Simulation summary

Calculations on ordered Zr0.25Ti0.75Te2 (R-3m, rhombohedral) with LDA (remark: doubtful: it includes the strain energy of another functional's geometry) yield an energy of formation of -0.71 eV per atom.